Computed values

Zr4Ru3Ir (space group Pmmm) by r2SCAN meta-GGA → λ_dip (reflectance) 480 nm, reflectivity at the dip 46 %
GaVSc2N (space group P4/mmm) by r2SCAN meta-GGA → λ_dip (reflectance) 470 nm, reflectivity at the dip 43 %